Simulation summary

## gaseous WF5(NEtMe), name: (ethylmethylamido)pentafluorotungsten
G0W0@ωB97X-D3(BJ)//ωB97X-D3(BJ) results
remark: not checked against measurements
binding energy of occupied level 25 counted down from the HOMO, degenerate levels counted once: 35.9 eV
binding energy of occupied level 26 counted down from the HOMO, degenerate levels counted once: 36.8 eV

## B4 ZnO, Ag substituting for Zn, ground-state configuration in each charge state
HSEsol results
remark: not checked against measurements
relaxation volume in charge state 0: 6.6 Å3
strain derivative of the formation energy in charge state 0 under tensile biaxial strain in the (001) plane: -107 meV/%
strain derivative of the defect formation energy under uniaxial tension along [100], charge state 0: -29 meV/%

## a 5-atom Mn cluster on Ti(0001), unreacted with the surface
DFT (PBEsol) results
remark: the same calculation in r2SCAN+rVV10 missed its lab check; includes a change of the slab's own moment; a larger cell may hold a lower, longer shape; the program warned about an electronic state; the slab's magnetism may be an artefact; its magnetic state differs between methods
heaped or upright form energy, taken relative to the flat-lying form: 1.43 eV

## H-capped 4H-SiC(11-20), reaction Al(CH3)3(g) + H* → Al(CH3)2* + CH4(g) (exchange with a surface group; the two bonds swap partners) at a surface Si atom, A$_{cell}$ = 1.07 nm²
HSE06-D3(BJ)//r2SCAN+rVV10 results
remark: its k-points omit Γ, so the gap may be too wide
calculated band gap of the thin slab before the reaction step (surface states included): 4.53 eV
E$_{HOMO}$ − E$_{vac}$ of the slab before the reaction step: -5.99 eV
vacuum-referenced LUMO level of the slab prior to the reaction: -1.46 eV
calculated band gap E$_g$ of the thin slab with surface states at the transition-state geometry: 4.13 eV
calculated electronic gap of the thin slab model with its surface states following the reaction and release of any volatile product: 4.06 eV
position of the slab's highest filled level on the vacuum scale following the reaction and release of any volatile product: -5.77 eV

## structural model 3 of SiO$_2$ on (001)-oriented Si, Si vacancy with added 4 H (charge 0; 3.4 Å into the Si from the interface; nearest its centre are H at 1.1 Å, H at 1.2 Å and H at 1.2 Å) in a stack
PBEsol on HSE06 geometries results
remark: atoms' shifts narrowly missed their lab check; one small model of the interface
average initial-state Si 2p BE shift due to the defect for the 2 atoms in the lower-valued of 2 groups 4.0 Å from its center: -0.09 eV
defect-induced Si 2p BE shift without final-state effects (one atom 4.0 Å from the defect center, higher signed value of the 2 site types there): -0.04 eV
mean defect-induced chemical shift of the silicon 2p binding energy (initial state, 3 atoms at 4.1 Å from the defect centre): -0.06 eV
defect-induced initial-state O 1s CLS of a single atom at 4.2 Å from the centre of the defect: -0.01 eV
defect-induced initial-state Si 2p binding-energy shift for one atom 4.3 Å from the defect center (lower-valued of 2 site types at that distance): -0.15 eV
defect-induced Si 2p BE shift without final-state effects (one atom 4.3 Å from the defect center, higher signed value of the 2 site types there): 0.02 eV

## reaction Ru(CH2CHCHCH2)(PhEt)* → Ru(CH2CHCCH2)(PhEt)* + H* on Ru(10-15) precovered with 11.8 H per nm², 1.69 nm² cell, PhEt: ethylbenzene
rev-vdW-DF2 results
remark: this method missed its lab check on clean surfaces' barriers; it binds differently on the clean surface
ΔE$_{TS}$ relative to the clean surface (gas-phase reference for both): 1.60 eV

## amorphous In-Zn-O with In:Zn = 1:3, O atom (bonded to 1 In and 3 Zn; 2.95 Å from the defect) at an O vacancy with one H 3.7 Å away (charge -1; as H on metal; the missing O was bonded to 4 Zn; the metals nearest to the vacant site are Zn at 1.3 Å, Zn at 1.7 Å, Zn at 1.7 Å, Zn at 2.8 Å and In at 3.3 Å)
HSE06 on r2SCAN geometries results
remark: such values missed their lab check; a learned potential made the glass; it may ionize in a larger cell; metals trap two of the electrons, and in HSE06 such forms are almost never as stable as charge +1; includes a lasting rearrangement of the glass
C_Q(¹⁷O): -1.52 MHz

## reaction NiCp2* → Ni(cyclo[CCHCHCHCH])(Cp)* + H* on Ni/Si-terminated NiSi(111) precovered with 3.9 I per nm², slab cell with a surface area of 1.54 nm²
rev-vdW-DF2 results
remark: this method missed its lab check on clean surfaces' barriers; any barrier to entering the layer is left out
transition-state energy referenced to the vapour-phase reactant: -0.46 eV